Crystal	Symmetry	Case	Theory	Enthalpy of formation [eV per atom]
Co4FeZr3	No. 229	-	r²SCAN	-0.18
Ca2I2Pd	No. 164	-	r2SCAN+rVV10	-1.20
hollandite Cr4KO8	-	-	r2SCAN+U	-2.19
As2BiLi3Mn3	No. 189	-	r²SCAN	-0.46
CrTh2VS6	P21/c	-	r²SCAN	-1.83
Mg2N5NbTi2	No. 88	treated as non-magnetic	r²SCAN	-1.52
InMgSe2	No. 82	-	r2SCAN+rVV10	-0.85
BiGdI6	No. 148	-	r2SCAN+rVV10	-0.99